DFT results

Q: What does r²SCAN give for Sn7Ga4Ba3 in C2/m, no. 12?
A: The Ga–Sn nearest-neighbor distance is 2.78 Å and the Ba–Ga nearest-neighbor distance is 3.42 Å.

Q: What does r²SCAN give for CuLi5O2S in P4/mmm, no. 123?
A: The Cu–O nearest-neighbor distance is 1.80 Å, the Li–O nearest-neighbor distance is 1.93 Å and the Li–S nearest-neighbor distance is 2.55 Å.

Task: estimate the r²SCAN+rVV10 result for C10H12INO6S in P1, no. 1.
Answer: H–N nearest-neighbor distance 1.03 Å, C–H nearest-neighbor distance 1.08 Å, C–O nearest-neighbor distance 1.22 Å, shortest C–C bond length 1.39 Å, O–S nearest-neighbor distance 1.44 Å and H–O nearest-neighbor distance 1.75 Å

Q: What does r²SCAN give for CrY2S4 in Pca21, no. 29?
A: The Cr–S nearest-neighbor distance is 2.43 Å and the Y–S nearest-neighbor distance is 2.67 Å.

Q: What does r²SCAN give for AgPdRh2Ba6 in R3, no. 146?
A: The Ba–Rh nearest-neighbor distance is 3.00 Å, the Ba–Pd nearest-neighbor distance is 3.19 Å and the Ba–Ag nearest-neighbor distance is 3.34 Å.

Q: What does r²SCAN give for Cu2LuDyO2Se2 in P4mm, no. 99?
A: The Lu–O nearest-neighbor distance is 2.19 Å, the Dy–O nearest-neighbor distance is 2.23 Å and the Cu–Se nearest-neighbor distance is 2.50 Å.

Q: What does r²SCAN give for MgPbK2O4 in P2/m, no. 10?
A: The Pb–O nearest-neighbor distance is 2.14 Å, the Mg–O nearest-neighbor distance is 2.15 Å and the K–O nearest-neighbor distance is 2.68 Å.

Task: estimate the r²SCAN+rVV10 result for KICl2 in P21/c.
Answer: I–Cl nearest-neighbor distance 2.56 Å and K–Cl nearest-neighbor distance 3.10 Å

Q: What does r²SCAN+rVV10 give for C15H14N2O4 in C2/c, no. 15?
A: The C–H nearest-neighbor distance is 1.08 Å, the C–O nearest-neighbor distance is 1.22 Å, the C–N nearest-neighbor distance is 1.33 Å and the shortest C–C bond length is 1.39 Å.

Q: What does r²SCAN give for Hf2Mo3Al4 in Fmmm?
A: The shortest Al–Al bond length is 2.58 Å, the shortest Mo–Mo bond length is 2.59 Å and the Hf–Al nearest-neighbor distance is 3.01 Å.

Task: estimate the r²SCAN+U result for Mn3O4F2 in P-1, no. 2.
Answer: Mn–O nearest-neighbor distance 1.87 Å and Mn–F nearest-neighbor distance 1.92 Å

Q: What does r²SCAN give for Sc5CS4 in I4/m, no. 87?
A: The Sc–C nearest-neighbor distance is 2.27 Å and the Sc–S nearest-neighbor distance is 2.57 Å.

Q: What does r²SCAN give for FeAuSb4 in P21/c?
A: The Fe–Sb nearest-neighbor distance is 2.58 Å and the Au–Sb nearest-neighbor distance is 2.77 Å.

Q: What does r²SCAN give for Ti2NbC in C2/m?
A: The Ti–C nearest-neighbor distance is 2.08 Å and the Ti–Nb nearest-neighbor distance is 2.89 Å.

Task: estimate the r²SCAN+U+rVV10 result for VLi2KCl6 in R-3, no. 148.
Answer: V–Cl nearest-neighbor distance 2.40 Å, Li–Cl nearest-neighbor distance 2.48 Å and K–Cl nearest-neighbor distance 3.11 Å

Task: estimate the r²SCAN result for La8PdAu2 in C2/m.
Answer: La–Au nearest-neighbor distance 3.00 Å and La–Pd nearest-neighbor distance 3.10 Å